formula & symmetry & theory & C44 [GPa] & Voigt-Reuss-Hill Poisson ratio ν$_{VRH}$ & longitudinal sound speed in the polycrystalline material [km/s] & aggregate shear-wave velocity V$_S$ [km/s] & Debye temperature (elastic) [K] \\
\hline
MoPt3Co2 & P-6m2 & PET-OMat-S (machine-learned potential) & 84.07 & 0.339 & 4.542 & 2.244 & 309.5 \\
CaNi2AlGa & I-4m2 & MACE-MPA-0 (machine-learned potential) & 44.27 & 0.310 & 4.904 & 2.574 & 334.0 \\
intermetallic Ta$_5$Mo & P$\bar{3}$m1 & EAM (force field) & 67.97 & 0.335 & 4.379 & 2.181 & 280.4 \\
nickel aluminum germanide Ni$_7$AlGe$_2$ & I4/mmm & PET-OMat-S (machine-learned potential) & 86.24 & 0.349 & 5.504 & 2.648 & 381.1 \\